First-principles data

hafnium titanium selenide (Hf2TiSe6) (R-3), +2.4% [11-20] uniaxial strain by PBE+D3(BJ) -> lattice constant a 6.331 Å, cell length c 17.92 Å, ρ 6.941 g cm⁻³, average nearest-neighbor distance 2.601 Å, distance from titanium to the closest atom in its first coordination shell 2.580 Å, maximum distance from Ti to its first-shell neighbors 2.598 Å
PdPt3GeSi3 (Pm), -1.2% [010] uniaxial strain by DFT-PBEsol -> lattice constant a 5.641 Å, unit cell dimension b 3.549 Å, cell length c 6.046 Å, ρ 11.64 g cm⁻³, average nearest-neighbor distance 2.444 Å, distance from platinum to the closest atom in its first coordination shell 2.421 Å
ordered Mg0.5Hg0.5I2 (P-4m2), ε_biax = -0.75% in the (001) plane by PBE+D3(BJ) -> lattice constant a 4.322 Å, cell length c 12.73 Å, ρ 5.115 g cm⁻³, average nearest-neighbor distance 2.786 Å, distance from iodine to the closest atom in its first coordination shell 2.742 Å, maximum distance from I to its first-shell neighbors 2.830 Å
lanthanum yttrium aluminum oxide (LaYAl2O6) (P-3m1) by DFT (LDA) -> lattice constant a 3.543 Å, cell length c 11.25 Å, ρ 5.132 g cm⁻³, average nearest-neighbor distance 1.930 Å